DFT results

Calculations on a Si dangling bond (backed by three Si) near the interface of SiO2 on Si(001) (0.8 Å into the Si from interface 2) with HSE06 (remark: one site in one model; this method failed its lab check) yield a transition level above valence band of Si (0/-1) of 0.82 eV, a transition level below conduction band of Si (0/-1) of 0.30 eV, a transition level above valence band of amorphous SiO2 (0/-1) of 4.68 eV and a transition level below conduction band of amorphous SiO2 (0/-1) of 2.79 eV.
With HSE06, we obtain for a Si dangling bond (backed by three Si) near the interface of HfO2/nitrided SiO2 on Si(001) (1.1 Å into the Si from interface 1, the upper (001) face of Si against SiO2) (remark: one site in one model; this method failed its lab check) a transition level above valence band of Si (+1/0) of 0.40 eV, a transition level below conduction band of Si (+1/0) of 0.72 eV, a transition level above valence band of amorphous SiO2 (+1/0) of 4.17 eV, a transition level below conduction band of amorphous SiO2 (+1/0) of 3.31 eV, a transition level above valence band of amorphous HfO2 (+1/0) of 3.47 eV and a transition level below conduction band of amorphous HfO2 (+1/0) of 2.09 eV.
Calculations on H interstitial near the Si(001) interface with Si₄O₅N₂ (4.3 Å from interface 1 in a-Si₄O₅N₂, bonded to 1 N for q = +1 and to 1 Si for q = -1) with TASK (remark: one site in one model; one charge is only metastable; the same calculation in HSE06 missed its lab check) yield a transition level above valence band of Si (+1/0) of 1.27 eV and a transition level above valence band of Si (0/-1) of -0.54 eV.
Calculations on oxygen vacancy (V_O) in the vicinity of the HfO₂/Si(001) interface (3.8 Å inside amorphous HfO₂ from interface 1 between HfO₂ and the upper (001) surface of Si, 4-fold Hf-coordinated site) with HSE06 (remark: one site in one model; one charge is only metastable; this method missed its lab check) yield a transition level above valence band of Si (+1/0) of 1.81 eV, a transition level below conduction band of Si (+1/0) of -0.68 eV, a transition level above valence band of amorphous HfO2 (+1/0) of 4.11 eV and a transition level below conduction band of amorphous HfO2 (+1/0) of 1.44 eV.
With HSE06, we obtain for a Si vacancy near the interface of Si3N4 on Si(001) (3.8 Å into the Si from interface 2, at a site bonded to 4 Si) (remark: one site in one model; includes a wider rearrangement of the stack; this method missed its lab check) a transition level above valence band of Si (0/-1) of 0.68 eV, a transition level below conduction band of Si (0/-1) of 0.45 eV, a transition level above valence band of amorphous Si3N4 (0/-1) of 2.08 eV and a transition level below conduction band of amorphous Si3N4 (0/-1) of 2.36 eV.
Calculations on V_O near an interface of Hf₀.₅Zr₀.₅O₂/SiO₂/Si(001) (3.7 Å into the amorphous Hf0.5Zr0.5O2 from interface 3, the second interface of SiO2 with Hf0.5Zr0.5O2, at a site bonded to 2 Hf + 1 Zr) with TASK (remark: one site in one model; a metastable level in HSE06; not converged with the cell's size; the same calculation in HSE06 missed its lab check) yield a transition level above valence band of Si (+1/0) of 0.43 eV.